First-principles data

Task: estimate the GGA-PBE result for MnAu2 (I4/mmm) (at 5 GPa).
Answer: cell volume per atom 16.3 Å^3/atom